First-principles data

trigonal Cu₂MnAlO₄ in P-3m1 / DFT-PBEsol / net magnetization: 0.25 μB per atom
orthorhombic Cr₂Se₂ClI in Pmm2, +3% biaxial strain parallel to (001), zero out-of-plane strain / r2SCAN+rVV10 / net magnetization: 1.00 μB per atom
cubic TiCoPtAl in F-43m, uniaxially strained by +1.2% along [001] / r2SCAN+rVV10 / net magnetization: 0.50 μB per atom
tetragonal FeCu₃ in I4/mmm / DFT-PBEsol / net magnetization: 0.69 μB per atom
rhombohedral CrFeCo₄Al₂ in R-3m / LAK / net magnetization: 1.04 μB per atom
CeBiTe in P4/nmm / PBEsol+U+SOC / net magnetization: 0.21 μB per atom
CoFe7B4 in Amm2, at 12 GPa / DFT (r2SCAN) / net magnetization: 1.37 μB per atom
tetragonal Sr₂VO₄ in I4/mmm, at the lattice parameters of Sr₂SiO₄ / DFT (r2SCAN) / net magnetization: 0.14 μB per atom
tetragonal TiCo₃ in I4/mmm / r2SCAN+SOC (remark: doubtful) / net magnetization: 0.91 μB per atom
CrSnO2 in P63/mmc, spins 90° spiral / DFT-PBEsol / net magnetization: 0.00 μB per atom
orthorhombic CsUCuSe₃ in Cmcm, +1.5% biaxial strain parallel to (100), zero out-of-plane strain / DFT-PBEsol / net magnetization: 0.33 μB per atom
hexagonal CsGdS₂ in P6₃/mmc / SOGGA / net magnetization: 1.75 μB per atom
UAl2 in Fd-3m, +0.8% uniaxial strain along [001] / DFT-PBEsol / net magnetization: 0.77 μB per atom
Fe5Co2Ni in R3m, +2.4% biaxial strain in the (0001) plane / DFT (r2SCAN) / net magnetization: 2.35 μB per atom
skutterudite EuRu₄Sb₁₂ / DFT-PBEsol / net magnetization: 0.38 μB per atom [expt.: saturation moment per atom 0.429 μB (filled skutterudite, single crystal, printed per Eu)]
MoGaOF2 in P4/mmm / DFT-PBEsol (remark: doubtful) / net magnetization: 0.08 μB per atom
tetragonal Sr₃V₂Se₇ in I4/mmm / PBEsol+SOC / net magnetization: 0.19 μB per atom
PbMn2F6 in P-31m, spins ferromagnetic / DFT (LDA) / net magnetization: 1.11 μB per atom
trigonal Sr₃NbFe₂O₉ in P-3m1 / DFT (r2SCAN) / net magnetization: 0.58 μB per atom
SrRhAg2F8 in I-4m2 / DFT-PBEsol / net magnetization: 0.08 μB per atom
monoclinic C₁₆H₂₄I₄CuN₂ in C2 / r2SCAN+D3(BJ) / net magnetization: 0.02 μB per atom
Cu2CrSiSe4 in I-42m / DFT (r2SCAN) / net magnetization: 0.50 μB per atom
rhombohedral RbReF₆ in R-3m / DFT (r2SCAN) / net magnetization: 0.25 μB per atom
rhombohedral SrPbLa₂CoTe₂O₁₂ in R3, at the lattice parameters of BaSrLa₂CoTe₂O₁₂ / DFT (r2SCAN) / net magnetization: 0.16 μB per atom